We ran r²SCAN on SrBePaN3 (space group P21/m) and found that its formation energy is -1.50 eV per atom.

When the magnesium titanium selenide MgTi2Se4 (space group C2/m) is calculated with r²SCAN, the formation energy is -1.38 eV per atom.

When C10H14Cl2N10O (space group P2/c) is calculated with r²SCAN+rVV10, the formation energy is -0.27 eV per atom.

When the potassium copper bromide K4Cu3Br10 (space group I4/mmm) is calculated with r²SCAN+rVV10, the formation energy is -1.13 eV per atom.

We ran r²SCAN on TiCs2Po3O12 (space group R-3m) and found that its formation energy is -1.37 eV per atom.

When the zirconium zinc nitride Zr3ZnN (space group Cmcm) is calculated with r²SCAN, the formation energy is -1.01 eV per atom.

When the Ti-Ta-Al compound TiTa2Al (space group P4/mmm) is calculated with r²SCAN, the formation energy is -0.19 eV per atom.

When the sodium strontium platinum oxide NaSr3PtO6 (space group R-3c) is calculated with r²SCAN, the formation energy is -2.22 eV per atom.

We ran r²SCAN on the Zr-Ni-Sn compound Zr2Ni2Sn (space group P4_2/mnm) and found that its formation energy is -0.60 eV per atom.

When NaTm(SeO4)2 (space group P-1) is calculated with r²SCAN, the formation energy is -1.68 eV per atom.

We ran r²SCAN on the cesium rhodium oxide Cs3Rh2O4 (space group Cmcm) and found that its formation energy is -1.19 eV per atom.

When the Ba-Ir-Ga-Sn compound Ba2Ir2GaSn3 (space group Cm) is calculated with r²SCAN, the formation energy is -0.60 eV per atom.

We ran r²SCAN on the Co-Ir-Al compound CoIr5Al4 (space group P4/mmm) and found that its formation energy is -0.81 eV per atom.

We ran r²SCAN on the Co-Ru compound Co3Ru (space group P6_3/mmc) and found that its formation energy is 0.17 eV per atom.

We ran r²SCAN on the Y-Ir-Au compound Y4Ir2Au (space group R-3m) and found that its formation energy is -0.84 eV per atom.

We ran r²SCAN+U on PaUTi2O8 (space group P1) and found that its formation energy is -3.56 eV per atom.

When CaTaAs2 (space group R-3m) is calculated with r²SCAN, the formation energy is -0.89 eV per atom.

When the cesium barium lead antimonide Cs2BaPbSb2 (space group Pmc2_1) is calculated with r²SCAN+rVV10, the formation energy is -0.77 eV per atom.

We ran r²SCAN+rVV10 on AgLaCaSe2S (space group Cmcm) and found that its formation energy is -1.75 eV per atom.

When the La-Ni-Pd-Zn compound La2NiPdZn4 (space group Amm2) is calculated with r²SCAN, the formation energy is -0.51 eV per atom.

We ran r²SCAN+rVV10 on the gold indium selenide AuIn5Se8 (space group F-43m) and found that its formation energy is -0.59 eV per atom.

When the Pr-Au-Sn compound Pr3Au6Sn5 (space group Pmmn) is calculated with r²SCAN, the formation energy is -0.66 eV per atom.

We ran r²SCAN on GeO2 (space group R32) and found that its formation energy is -1.70 eV per atom. As measured, GeO2 (hexagonal, P3121) has a formation enthalpy of -132.58 kcal/mol (298 K, fluorine bomb calorimetry).

We ran r²SCAN on GaSn2 (space group R-3m) and found that its formation energy is 0.13 eV per atom.